Calculated properties

LAK on r2SCAN geometries predicts that an O atom (bonded to 3 In and 1 Zn; 3.81 Å from the defect) at interstitial H (charge +1; as a hydroxyl; nearest metals In at 2.8 Å, Zn at 2.9 Å, In at 3.0 Å, Zn at 3.0 Å and In at 3.1 Å) in InGaZnO₄ in a low-density amorphous state at 5.24 g/cm³ (remark: such values missed their lab check; a learned potential made the glass; includes a lasting rearrangement of the glass) has a quadrupole coupling C_Q of ¹⁷O of -2.46 MHz.